Within rev-vdW-DF2, CO2 adsorbed on Ru(0001) precovered with 11.8 O per nm² (1.02 nm² cell) is found to have a net Bader charge on the adsorbate of -0.01 e, a work function change on adsorption of -0.04 eV and a highest harmonic wavenumber of the adsorbate of 2338 cm-1.